V2Se in P4/nmm, #129 was studied in HSE06+D3(BJ), where its electronic density of states near the Fermi level (within about 0.4 eV) equals 0.481 states/eV per atom.
Within PBEsol, Pd3Al in I4/mcm, #140 is found to have an electronic density of states near the Fermi level (within about 0.4 eV) of 0.585 states/eV per atom.
Within r²SCAN+SOC, Co2NiCu3Sn6 in R-3 (at 12 GPa) is found to have an electronic density of states near the Fermi level (within about 0.4 eV) of 0.470 states/eV per atom.
Within vdW-DF-cx, Hf3Au6Zn2Ga in Immm, #71 (lattice fixed to that of Hf3Rh6Zn2Ga) is found to have an electronic density of states near the Fermi level (within about 0.4 eV) of 0.284 states/eV per atom.
Within HSE06, CoPt2Cu3 in Cmcm, #63 is found to have an electronic density of states near the Fermi level (within about 0.4 eV) of 0.335 states/eV per atom, a DOS spin polarization near EF of -5.74 % and a largest local spin magnetic moment μ_spin of 2.400 Bohr magnetons.
La2MnO4 in I4/mmm, #139 was studied in PBEsol+SOC, where its electronic density of states near the Fermi level (within about 0.4 eV) equals 0.242 states/eV per atom, its largest local spin magnetic moment μ_spin equals 2.746 Bohr magnetons and its maximum absolute m_orb over all atomic sites equals 0.038 Bohr magnetons.
Ti3WN2 in Imma, #74 was studied in PBEsol, where its electronic density of states near the Fermi level (within about 0.4 eV) equals 0.620 states/eV per atom.
MgNi3Sc4 in Im-3m, #229 was studied in TPSS, where its electronic density of states near the Fermi level (within about 0.4 eV) equals 0.706 states/eV per atom.
Ti3AuN2 in P63/mmc, #194 was studied in HSE06, where its electronic density of states near the Fermi level (within about 0.4 eV) equals 0.427 states/eV per atom.
Within HSE06, La2YInN in P4/mmm, #123 is found to have an electronic density of states near the Fermi level (within about 0.4 eV) of 0.343 states/eV per atom.
Within rVV10, BaMgCu in P4/nmm, #129 is found to have an electronic density of states near the Fermi level (within about 0.4 eV) of 0.742 states/eV per atom.
Ca2Rh3Zn in R-3m, #166 was studied in PBEsol, where its electronic density of states near the Fermi level (within about 0.4 eV) equals 0.861 states/eV per atom and its highest zone-center phonon frequency of the computed cell equals 266.5 1/cm.
Within HSE06, BaZn2BiP in F222, #22 is found to have an electronic density of states near the Fermi level (within about 0.4 eV) of 0.223 states/eV per atom and a BaZn2Bi2–BaZn2P2 mixing energy (I4/mmm endmembers as reference) of 84.50 meV per atom.
Within HSE06, ordered Mo0.5W0.5C in P-1, #2 is found to have an electronic density of states near the Fermi level (within about 0.4 eV) of 0.373 states/eV per atom, a highest zone-center phonon frequency of the computed cell of 678.6 1/cm and a WC–MoC mixing energy (Cmcm endmembers as reference) of -3.747 meV per atom.
ordered PtPdTe3Se0.5S0.5 in Cm, #8 was studied in optB88-vdW, where its electronic density of states near the Fermi level (within about 0.4 eV) equals 0.446 states/eV per atom.
Pd4Al3Ga in Im-3m was studied in MS-PBEl, where its electronic density of states near the Fermi level (within about 0.4 eV) equals 0.307 states/eV per atom and its PdAl–PdGa mixing energy (Pm-3m endmembers as reference) equals 0.165 meV per atom.